First-principles data

[HSE06 hybrid DFT] BeCd2Zn2Te5 [R3m]: computed band gap Eg = 1.82 eV
[HSE06 hybrid DFT] Ba2MgSe2I2 [I4/mmm], cell parameters taken from Ba2MgS2I2: computed band gap Eg = 2.39 eV
[HSE06 hybrid DFT] rubidium potassium bismuth fluoride (RbKBi2F8) [C2/m]: computed band gap Eg = 6.13 eV
[HSE06+D3(BJ)] hafnium ditelluride [C2/m]: computed band gap Eg = 0.00 eV